DFT results

intermetallic K2BaAu4 (R-3m); r2SCAN+rVV10; magnetization M: 0.00 μB per atom
alpha-cobalt(II) sulfate; r2SCAN+U; magnetization M: 0.00 μB per atom
intermetallic FeNi15Cu4 (P2_1/m); r²SCAN (remark: the magnetic order is undecided); magnetization M: 0.67 μB per atom
BeSi3B21As3 (Cm); r2SCAN+rVV10; magnetization M: 0.00 μB per atom